| compound | symmetry | case | theory | electron work function [eV] |
|---|---|---|---|---|
| IrNbGe | Pnma | (210) slab | r2SCAN | 4.63 |
| ZnCaSi | P6_3/mmc | (0001) slab | r2SCAN | 1.55 |
| 3R-CaSi2 | - | (11-20) slab | r2SCAN | 3.19 |
| PaOs3 | Pm-3m | (111) surface | PBE | 4.10 |
| VAuS2 | P-6m2 | (11-20) slab | PBE | 4.70 |
| fluorite PaO2 | - | (111) slab | PBE | 2.65 |
| hP12-WB2 | - | (10-10) slab | r2SCAN | 5.14 |
| Sn2Hf2N | P-3m1 | (0001) slab | r2SCAN | 4.94 |